Calculated properties

formula, symmetry, functional, noncollinear stabilization energy relative to the most stable collinear configuration [meV per magnetic atom], stabilisation energy of non-collinear magnetic order at fixed crystal structure [meV per magnetic atom], noncoplanar energy gain ΔE vs. the lowest collinear or coplanar spin arrangement [meV per magnetic atom], "energy gain ΔE of the lowest spin order identified, collinear or noncollinear, vs. the candidate's own order [meV per magnetic atom]", angle between the closest noncollinear magnetic moments [deg], net magnetic moment per magnetic atom with unconstrained spin directions [μ_B]
Fe3Rh7O15, P63/mcm, r2SCAN+U, 19.9, 17.2, 0.0, 19.9, 122, 0.00
CsBi5Fe6O17, C2, r2SCAN+rVV10, 10.8, 7.9, 1.3, 10.8, 125, 0.00